First-principles data

Task: estimate the r2SCAN-L result for Pt5Sn intermetallic [P-62m].
Answer: near-Fermi-level density of states (DOS, window half-width ≈ 0.2 eV) 0.807 states/eV per atom

Task: estimate the v2-sregTM result for C3 Si3 Sn2 [Pm] (+1% biaxial strain in the (100) plane).
Answer: near-Fermi-level density of states (DOS, window half-width ≈ 0.2 eV) 0.186 states/eV per atom

Task: estimate the r2SCAN result for barium chromium fluoride (BaCrF6) [R-3m] (at 8 GPa) (remark: doubtful: the run may have ended in a false, metastable or unconverged electronic or spin state).
Answer: near-Fermi-level density of states (DOS, window half-width ≈ 0.2 eV) 0.613 states/eV per atom

Q: What does r2SCAN give for Zr2Fe2Al intermetallic [Immm] (-1.5% uniaxial strain along [100])?
A: The near-Fermi-level density of states (DOS, window half-width ≈ 0.2 eV) is 0.655 states/eV per atom, the elastic strain energy is 1.428 meV/atom and the applied uniaxial stress (σ > 0 for tension) is -1.859 GPa.